{"compound": "TiSbO4", "space_group": "P-1", "system": "temperature: 300", "method": "PBEsol", "κ_L along the c axis at 300 K from the phonon BTE with PBEsol [W m-1 K-1]": 2.93}
{"compound": "W3TeO12", "space_group": "P1, no. 1", "system": "temperature: 300", "method": "PBEsol", "κ_L along the c axis at 300 K from the phonon BTE with PBEsol [W m-1 K-1]": 8.53}
{"compound": "HgZn2Te3", "space_group": "Cc, no. 9", "system": "temperature: 300, grain: 20", "method": "PBEsol", "κ_L along the c axis at 300 K from the phonon BTE with PBEsol [W m-1 K-1]": 2.32}
{"compound": "ordered Mg0.25Hg0.75S", "space_group": "I-42m, no. 121", "system": "temperature: 300", "method": "PBEsol", "κ_L along the c axis at 300 K from the phonon BTE with PBEsol [W m-1 K-1]": 0.91}
{"compound": "15R-ZnS", "space_group": "R3m, no. 160", "system": "temperature: 300", "method": "PBEsol", "κ_L along the c axis at 300 K from the phonon BTE with PBEsol [W m-1 K-1]": 36.45, "experiment": "ZnS (phase not stated): thermal conductivity 0.27 W/(cm K) (300 K, pulse method)"}
{"compound": "TiGeO4", "space_group": "Cmmm, no. 65", "system": "temperature: 300, grain: 20", "method": "PBEsol", "κ_L along the c axis at 300 K from the phonon BTE with PBEsol [W m-1 K-1]": 24.64}
{"compound": "Ba2ZnSe3", "space_group": "Pnma, no. 62", "system": "temperature: 300", "method": "PBEsol", "κ_L along the c axis at 300 K from the phonon BTE with PBEsol [W m-1 K-1]": 1.07}
{"compound": "ilmenite MgTiO3", "system": "temperature: 300, grain: 20", "method": "PBEsol", "κ_L along the c axis at 300 K from the phonon BTE with PBEsol [W m-1 K-1]": 10.21, "experiment": "thermal conductivity 6.7 W/(m K) (ceramic, 298 K, 1.7% porosity)"}